1. cubic Cr1 Rh7 (Fm3̄m): r²SCAN permittivity at 633 nm (ε1) -33, permittivity at 633 nm (ε2) 30